Computed values

compound	space group	case	method	remark	result
In2TeS	Ima2	-1.2% biaxial strain in the (001) plane	PBE	-	calculated VBM–CBM gap 0.00 eV
Li3TlTe3	Pm-3m	-	MACE-MPA-0 (machine-learned potential)	-	softest optical mode frequency at q = 0 (negative if unstable) 17.22 cm^-1
NiAs-type vanadium monophosphide	-	-	PBE	doubtful	avg. Fermi velocity v<sub>F</sub> 2.294 10⁵ m/s
AlGaBAs<sub>3</sub>	C222<sub>1</sub>, orthorhombic	-	PBE	-	harmonic average of the effective mass of holes over crystal directions 0.188 mₑ
InB5As6	Amm2	-	rev-vdW-DF2	-	cell volume per atom 19.8 Å³ per atom
VTaN<sub>2</sub>	P3m1, trigonal	-	PET-OMAD-S (machine-learned potential)	-	softest optical mode frequency at q = 0 (negative if unstable) 61.66 cm^-1
Cu<sub>9</sub>CeMg<sub>2</sub>	P6<sub>3</sub>/mmc, hexagonal	-1% isotropic strain within the (11-20) plane	LDA	-	ε<sub>⊥</sub> (normal to the (11-20) plane) 0.911 %
WHfN<sub>2</sub>	P-6m2, hexagonal	-	LAK	-	electronic DOS in a window of about ±0.2 eV centered on the Fermi energy 0.237 states/eV per atom; avg. Fermi velocity v<sub>F</sub> 2.678 10⁵ m/s
AlNiK<sub>2</sub>F<sub>7</sub>	Imma, orthorhombic	-	r2SCAN	-	largest on-site spin moment 1.780 Bohr magnetons
Co<sub>2</sub>LaGeSi	I4mm, tetragonal	-1.5% isotropic strain within the (110) plane	PBEsol	-	cell volume per atom 16.0 Å³ per atom
diniobium pentoxide (Nb<sub>2</sub>O<sub>5</sub>)	Cmmm, orthorhombic	+1.6% [100] uniaxial strain	PW91	doubtful: it includes the strain energy of another functional's geometry	E(ε) − E(0) -2.595 meV atom⁻¹
Cd5S4Se	I-4m2	-	PET-OMAD-S (machine-learned potential)	-	ΔH<sub>f</sub> -0.62 eV per atom
beta-niobium subnitride	-	-1.2% isotropic strain within the (0001) plane	LDA	-	E(ε) − E(0) 5.874 meV atom⁻¹; direction-averaged in-plane stress σ<sub>ip</sub> (positive for tension) -5.739 GPa
half-Heusler YNiBi	F-43m	+1.5% biaxial strain in the (001) plane	revPBE	-	calculated min. direct gap 0.288 eV
W<sub>2</sub>SeTe<sub>3</sub>	P3m1, trigonal	pressure: 6 GPa	HSE06	-	calculated min. direct gap 1.289 eV
In<sub>2</sub>Ga<sub>3</sub>P<sub>5</sub>	R3m, rhombohedral	-	GFN1-xTB (tight binding)	-	isotropic shear modulus μ (Hill approximation) 33.98 GPa; VRH-averaged elastic modulus E 87.96 GPa; C11 118.9 GPa; C12 47.73 GPa; C13 42.43 GPa; C33 139.4 GPa